DFT results

Q: What does r²SCAN+rVV10//rev-vdW-DF2 give for the C(CHC)CCCHCHCH ring adsorbed on Ru(10-11) (remark: the same calculation in rev-vdW-DF2 missed its lab check)?
A: The formation energy referenced to gas-phase CH4 and H2 is 7.89 eV.

Task: estimate the r²SCAN result for missing O atom near the interface of amorphous Al2O3 with amorphous InGaZn4O7 (1.3 Å deep in a-Al2O3 from interface 2, bonded to 2 Al and 1 In, for EF at the valence band edge of a-InGaZn4O7 and O2 molecules as the reservoir) (remark: one site in one model; includes a wider rearrangement of the stack; a lower structure may be missing; not checked against measurements).
Answer: E_form(q = +2) 0.21 eV